{"compound": "trigonal ZrLaSbO₆", "space_group": "#149", "method": "WC", "remark": "doubtful: it includes the strain energy of another functional's geometry", "energy of formation [eV/atom]": -2.68}
{"compound": "Pb3Zn3S2Te4", "space_group": "P4mm", "method": "vdW-DF2", "density of states within about 0.4 eV of the Fermi level [states/eV per atom]": 0.339}
{"compound": "BaAl2TiO6", "space_group": "R32", "method": "r2SCAN", "calculated band gap [eV]": 1.89}
{"compound": "tetragonal La₂SrSe₂F₄", "space_group": "#139", "method": "r2SCAN", "volume [Å³/atom]": 19.1}
{"compound": "C2H8ClNOGe", "space_group": "P-1", "method": "r²SCAN+rVV10", "volume [Å³/atom]": 10.8}
{"compound": "tetragonal Pd₆FeHf", "space_group": "#123", "system": "ε_biax = -2.4% in the (001) plane, all other strains zero", "method": "PET-OMat-S (machine-learned potential)", "energy relative to the unstrained cell [meV/atom]": 22.77, "mean in-plane stress, positive in tension [GPa]": -10.55}
{"compound": "tetragonal Hg₄PbSe₂Te₃", "space_group": "#119", "method": "MS0", "energy of formation [eV/atom]": -0.19}
{"compound": "orthorhombic PtTiSi₂", "space_group": "#47", "system": "uniaxially strained by -1% along [010]", "method": "r2SCAN", "longest distance from Ti to its first shell of neighbours [Å]": 2.841, "mean transverse strain [%]": 0.541}
{"compound": "triclinic C₅H₅NSe₃", "space_group": "#2", "method": "PET-OMat-S+D3(BJ) (machine-learned potential)", "energy of formation [eV/atom]": 0.16}
{"compound": "tetragonal Y₃Mg₅", "space_group": "#139", "method": "PBEsol", "energy of formation [eV/atom]": -0.09}
{"compound": "Cd2WMoN4", "space_group": "P-6m2", "method": "PET-OMat-S (machine-learned potential)", "energy of formation [eV/atom]": -0.07}
{"compound": "Ti2Ta2W2C3", "space_group": "C2/m", "method": "r2SCAN", "density [g/cm³]": 12.21, "mean distance to the nearest neighbour [Å]": 2.121, "lattice constant a [Å]": 10.97, "lattice constant b [Å]": 3.069, "lattice constant c [Å]": 7.171, "β of the conventional cell [°]": 104.1}
{"compound": "monoclinic ordered Sc₀.₅Al₀.₂₅Ga₀.₂₅N", "space_group": "#6", "system": "P = 20 GPa", "method": "HSE06", "calculated smallest direct gap [eV]": 3.127}
{"compound": "CsNa2NbSe4", "space_group": "I-42m", "method": "PET-MAD-S 1.6+D3(BJ) (machine-learned potential)", "shear modulus (Hill average) [GPa]": 5.11, "Young's modulus (Hill average) [GPa]": 14.17, "elastic constant C11 [GPa]": 40.25, "elastic constant C12 [GPa]": 18.56, "elastic constant C13 [GPa]": 11.29, "elastic constant C33 [GPa]": 29.04}
{"compound": "In5PSb4", "space_group": "I-4", "system": "at 3 GPa", "method": "HSE06", "volume [Å³/atom]": 31.1}
{"compound": "Co5Ni3", "space_group": "Cmmm", "system": "+0.75% uniaxial strain along [100]", "method": "MEAM (force field)", "energy relative to the unstrained cell [meV/atom]": 0.363, "uniaxial stress, positive in tension [GPa]": 1.411}